r2SCAN meta-GGA run on orthorhombic Ta3W2Mo [Cmmm, orthorhombic] finished: cell parameter a = 4.569 Å, unit-cell edge length b = 13.65 Å, lattice parameter c = 6.439 Å
DFT (PBEsol) run on orthorhombic TiCo(100) surface [Pnma, orthorhombic], 13.0 Å thick layer finished: E_surf = 2.5 J/m²
SG4 run on rhombohedral HfTi4Al2C3 [R-3m, rhombohedral] finished: density of electronic states g(E) within roughly 0.4 eV on either side of the Fermi level = 0.348 states/eV per atom
r2SCAN meta-GGA run on MgSnF6 [R-3], Sb substituting for Sn, 1 in 4 finished: net spin magnetic moment per cell = 1 Bohr magnetons
HISS run on ordered Hf0.5Ti0.5VSe4, neutral hafnium antisite on the vanadium site in a sheet, supercell size: 36 atoms (remark: doubtful: this k-mesh is coarse for a metal) finished: electron work function = 6.1 eV
BLYP run on orthorhombic Fe2Pt3(010) surface [Fdd2, orthorhombic], 9.7 Å thick layer (remark: doubtful: it includes the strain energy of another functional's geometry) finished: E_surf = 1.4 J/m²
HSE06 hybrid DFT run on Sr2MgPoO6 [C2/m], neutral Sr vacancy, 30-atom cell, from the pure elements (remark: doubtful: it includes the strain energy of another functional's geometry) finished: defect formation energy = 10.9 eV
HSEsol run on BaMgGa3 [I-4m2], neutral Ba-on-Mg antisite, 25-atom cell finished: density of electronic states g(E) within roughly 0.4 eV on either side of the Fermi level = 0.323 states/eV per atom
DFT-LDA run on monoclinic In3Ga3SSe5 [Cm, monoclinic], sheet, number of layers: 2 finished: EA = 4.6 eV
HISS run on namansilite (NaMnSi2O6), (110)-oriented surface, 12.6 Å thick layer finished: calculated band gap = 3.4 eV
HSE06 hybrid DFT run on trigonal CsFeMo2O8 [P-3, trigonal], neutral iron antisite on the molybdenum site, 36-atom supercell, elemental reference states (remark: not the ground state; doubtful: it includes the strain energy of another functional's geometry) finished: defect formation energy = 6.7 eV
HSE06 hybrid DFT run on ZrSnPtS6 [Cm] finished: calculated band gap = 2.0 eV
r2SCAN meta-GGA run on triclinic ordered Ta0.5Nb0.5As2 [P1, triclinic] finished: cell parameter a = 3.419 Å, unit-cell edge length b = 4.986 Å, lattice parameter c = 7.053 Å, volumetric mass density = 8.752 g/cm3, average nearest-neighbor distance = 2.605 Å, mean bond length at the As site for 6-fold coordination = 2.732 Å
r2SCAN+D3(BJ) run on demicheleite-(Cl) (bismuth thiochloride) finished: hole effective mass (harmonic mean over directions) = 0.783 m_0
DFT-LDA run on YNiIn2 [Cmcm], (001) surface, 10.9 Å film finished: electron work function = 4.3 eV
r2SCAN meta-GGA run on Pd2Sn4Sb [R-3m], Co substituting for Pd, 1 in 8 finished: density of electronic states g(E) within roughly 0.4 eV on either side of the Fermi level = 0.484 states/eV per atom
r2SCAN meta-GGA run on monoclinic ordered ZnS0.2Se0.6Te0.2 [Cm, monoclinic] finished: cell parameter a = 6.987 Å, unit-cell edge length b = 4.034 Å, lattice parameter c = 16.62 Å
TM run on trigonal MgZn5Se2Te4 [P3m1, trigonal], neutral zinc-site vacancy (site 2 of 5), 36-atom supercell, elemental reference states (remark: doubtful: it includes the strain energy of another functional's geometry) finished: defect formation energy = 2.1 eV
r2SCAN meta-GGA run on Mn2As [F-43m] finished: density of electronic states g(E) within roughly 0.2 eV on either side of the Fermi level = 0.591 states/eV per atom, mean carrier speed at the Fermi energy = 3.851 10⁵ m/s, near-EF spin polarization = -43.98 %, highest spin magnetic moment among all atomic sites = 3.492 Bohr magnetons; vs experiment: Mn2As (phase not stated): ordered moment = 3.5 μB (for Mn, site II, neutron diffraction)
r2SCAN meta-GGA run on rhombohedral Li2PdTeO6 [R3, rhombohedral] finished: cell parameter a = 5.124 Å, lattice parameter c = 14.27 Å
r2SCAN meta-GGA run on rhombohedral Tl2MnSnBr6 [R-3, rhombohedral] finished: magnetization M = 0.5 μB per atom
DFT (PBEsol) run on orthorhombic Y3AlSe2(001) surface [Immm, orthorhombic], 19.0 Å thick layer finished: E_surf = 1.1 J/m²
r2SCAN meta-GGA run on trigonal BeAcGeH [P3m1, trigonal], neutral germanium antisite on the beryllium site, 36-atom supercell, elemental reference states finished: defect formation energy = 0.8 eV
PET-MAD-S 1.6+D3(BJ) (machine-learned potential) run on monoclinic Cd3MgZn2Se5Te [Cm, monoclinic] finished: transverse wave speed cT in a polycrystalline solid = 1.888 km/s, Debye temperature from elastic constants = 210.9 K
vdW-DF run on tetragonal Pb3S2Se [P4/mmm, tetragonal], antimony incorporated on the lead sublattice (next to 5 S and 1 Se), substitution level 1/12 (remark: doubtful: it includes the strain energy of another functional's geometry) finished: substitutional energy = 1.5 eV
r2SCAN meta-GGA run on cubic V15Rh [Pm-3m, cubic] finished: density of electronic states g(E) within roughly 0.4 eV on either side of the Fermi level = 1.385 states/eV per atom
HSE06 hybrid DFT run on Zr4NbC5 [R-3m], neutral C vacancy (site 2 of 3), 30-atom cell finished: density of electronic states g(E) within roughly 0.4 eV on either side of the Fermi level = 0.201 states/eV per atom
r2SCAN+D4 run on hexagonal ordered In0.25Ga0.75Se [P6_3mc, hexagonal], tellurium incorporated on the selenium sublattice (site 4 of 4), substitution level 1/24 finished: calculated largest energy gap near the Fermi level = 1.168 eV, calculated electronic gap between occupied and empty levels = 1.168 eV
DFT (PBEsol) run on hexagonal TaMo2C [P6_3/mmc, hexagonal] finished: E_f = -0.1 eV per atom
DFT-LDA run on Ca2NbN3 [C2/c], (001) surface, 7.9 Å film (remark: doubtful: it includes the strain energy of another functional's geometry) finished: E_surf = 1.7 J/m²
DFT (PBEsol) run on rhombohedral Zr2TiVC4(11-20) surface [R3m, rhombohedral], 7.9 Å thick layer finished: density of electronic states g(E) within roughly 0.2 eV on either side of the Fermi level = 0.367 states/eV per atom
vdW-DF-cx run on rhombohedral CuInSn(11-20) surface [R-3m, rhombohedral], 8.9 Å thick layer (remark: doubtful: it includes the strain energy of another functional's geometry) finished: E_surf = 0.8 J/m²